DFT results

4H-SiC, substitutional O on the C site paired with the Si vacancy, at the h site of C and the k site of Si, spin moment 1 μB in charge state -1 and 0 μB in charge state -2; DFT (r2SCAN) (remark: this method missed its lab check); (2-/1-) thermodynamic transition level above the valence band edge 1.98 eV; (2-/1-) thermodynamic transition level below the conduction band edge 0.63 eV